Computed values

| compound | space group | method | result | measured |
|---|---|---|---|---|
| intermetallic MgVOsIr | P4mm | r2SCAN | shear modulus 110 GPa; Young's modulus 280 GPa | - |
| Cs4Mg3GeI12 | R-3m | r2SCAN+rVV10 | density 4.53 g/cm³; energy above competing phases 20 meV/atom; cohesive energy 2.83 eV/atom | - |
| KSbO3 | R-3 | r2SCAN+rVV10 | magnetic moment 0.00 μB/atom | - |
| MgFeO2 | Pmma | r2SCAN+U | calculated band gap 2.42 eV | - |
| intermetallic Sr3Pd2(0001) surface | P6_3/mmc | r2SCAN | surface energy 0.29 J/m2 | - |
| Cs2Rb6K6Si4Te3F24 | I-4m2 | r2SCAN | magnetic moment 0.00 μB/atom | - |
| tantalum carbide (Ta2C) | P6_3mc | r2SCAN | density 14.97 g/cm³; energy above competing phases 29 meV/atom; cohesive energy 8.51 eV/atom; states at Fermi level 0.24 per eV per atom | Ta2C (P-3m1): density 15.1 g/cm³ (298 K); Ta2C (hexagonal): cohesive energy 8.58 eV per atom (atomization energy from thermochemical data at 298 K) |
| tin tungsten oxide (Sn4W4O17) | P1 | r2SCAN+U | volume 13.5 Å³/atom | - |